Simulation summary

monoclinic BiBaO₃ (C2/m, #12), N replacing O (3-fold site), 16.7% N substitution | r2SCAN | density of states within about 0.4 eV of the Fermi level 0.118 states/eV per atom
MoWSTe₃ (P3m1, #156), Br replacing S, 1-in-4 replacement | rev-vdW-DF2 | substitution energy 0.95 eV
Li₄PCl (R-3m, #166) | PBE | shear modulus (Hill average) 17.86 GPa | Young's modulus (Hill average) 42.64 GPa | elastic constant C11 66.43 GPa | elastic constant C12 11.65 GPa | elastic constant C13 6.50 GPa
GaAl₃As₂Sb₂ (P3m1, #156) | LDA | volume 25.2 Å³ per atom
CaF2-type Ga₂Pt, Si replacing Ga, 1-in-16 replacement | PBEsol | lattice constant a 5.919 Å | mean distance from the doped site to its 4 nearest neighbours 2.473 Å | change in volume per atom -0.538 %
PtAsBr (P3m1) | optB88-vdW (remark: doubtful) | density of states within about 0.2 eV of the Fermi level 0.107 states/eV per atom
CdZn3O4 (P3m1), (11-20) surface, 6.7 Å film | PBE | surface energy 0.70 J/m²
(1 0 0) ordered AlP₀.₄As₀.₆ surface (I-4m2, #119), t_film = 4.0 Å | PBEsol | electron affinity 3.73 eV
Bi (Im-3m, #229) | PBEsol (remark: doubtful) | density of states within about 0.4 eV of the Fermi level 0.613 states/eV per atom
yttrium aluminum oxide (YAlO₃) (R-3c, #167), (11-20) surface plane, t_film = 5.3 Å | PBE | ionization potential 6.23 eV
GaInSeTe (P3m1, #156), two-dimensional (2D) nanosheet, 3L | HSE06@PBE | calculated band gap 1.37 eV
scandium oxide (Sc₂O₃) (R-3c, #167), (0001) surface plane, t_film = 9.4 Å | PBEsol | electron affinity 3.93 eV
rock-salt ZrN (Fm-3m), (001) surface, 11.5 Å film | revPBE (remark: doubtful: it includes the strain energy of another functional's geometry) | surface energy 1.17 J/m²
(0 1 0) intermetallic Fe₃Ni surface (Cmmm, #65), t_film = 3.9 Å | PBEsol | work function 4.89 eV
Pt₄Na₂Se₃S₃ (Cm, #8) | PBE | formation energy -0.59 eV per atom
(1 1 0) cubic GaN surface, t_film = 6.4 Å | r2SCAN | electron affinity 3.98 eV [experiment: GaN (P63mc): electron affinity = 4.1 eV (n-type)]
wilkmanite (Ni3Se4) (C2/m), Cl substituting for Se (4-fold site), 1 in 16 | r2SCAN | density of states within about 0.4 eV of the Fermi level 0.618 states/eV per atom
AlGaGeO₅ (Pc, #7) | HSEsol | calculated widest gap near the Fermi level 4.596 eV | calculated gap between filled and empty levels 4.596 eV
Co2InSb (C2/m), (100) surface, 18.1 Å film | PBE | density of states within about 0.2 eV of the Fermi level 0.882 states/eV per atom
(0001) intermetallic RbSn₃ surface (P6₃/mmc, #194), t_film = 10.7 Å | vdW-DF-cx | electron affinity 3.05 eV
3R-TaS₂, two-dimensional (2D) nanosheet, 2L | revPBE | density of states within about 0.2 eV of the Fermi level 0.722 states/eV per atom
WNbSSe₃ (Pmm2, #25), Ta replacing Nb (next to 4 S and 2 Se), 1-in-4 replacement | rVV10 | substitution energy 0.12 eV
Cd3AgHg11Te15 (C2) | r2SCAN | lattice constant a 6.552 Å | lattice constant b 32.75 Å | lattice constant c 10.34 Å
ordered Mg₀.₅Zn₀.₅O (P3m1, #156), Fe replacing Zn, 1-in-9 replacement | RPBE (remark: doubtful: it includes the strain energy of another functional's geometry) | substitution energy 1.30 eV
(0 0 1) rock-salt TiN surface (Fm-3m, #225), t_film = 14.7 Å | PBEsol | mean distance to the nearest neighbour 2.070 Å | distance between the film's outermost nuclei 12.74 Å | shortest distance between two atoms 1.985 Å
zirconium tin selenide (ZrSnSe₄) (P2/m, #10), In replacing Sn, biaxial ε_∥ = -3% in (100) (parent hex. {0001}), 1/4 substitution | PBE+D3(BJ) (remark: doubtful) | density of states within about 0.4 eV of the Fermi level 0.284 states/eV per atom
(11-20) Al₃PAs₂ surface (P3m1, #156), t_film = 8.0 Å | PBE+D3 (remark: doubtful: it includes the strain energy of another functional's geometry) | surface energy 0.97 J/m²
(11-20) GeSiC surface (P3m1, #156), t_film = 5.0 Å | PBEsol (remark: doubtful: it includes the strain energy of another functional's geometry) | surface energy 0.97 J/m²
(0 1 0) SiO₂ surface (Cc, #9), t_film = 8.7 Å | HSE06@PBE | ionization potential 7.92 eV [experiment: SiO2 (amorphous): ionisation energy = 9.4 eV]
magnesium nickel oxide (MgNiO₂) (R-3m, #166), neutral Mg vacancy, 28-atom host supercell | PBE+U | net spin moment of the cell 12 μB | largest spin moment on one atom 1.691 μB
ordered MoTe₁.₅S₀.₅ (Cm, #8), two-dimensional (2D) nanosheet, 1 ML | r2SCAN+rVV10 | mean distance to the nearest neighbour 2.562 Å | height between the outermost atoms 3.732 Å | lattice constant a 3.441 Å | lattice constant b 5.947 Å
beryllium cadmium zinc sulfide (BeCd₃Zn₂S₆) (P3m1, #156), Bi replacing Cd (site 1 of 3), 1-in-9 replacement | PBEsol | substitution energy 2.43 eV